compound & symmetry & theory & remark & conduction-band effective mass [m₀] & experimental value \\
\hline
Rb$_{5}$TlCl$_{2}$Br$_{4}$ & Cm & r²SCAN & - & 0.65 & - \\
Cs₄SeSO₆ & #156 & HSE & - & 1.29 & - \\
CdTe & - & r²SCAN & - & 0.09 & electron mass = 0.1 m_e (zincblende) \\
NaIBr$_{3}$ & P$\bar{1}$ & HSE & doubtful & 1.14 & - \\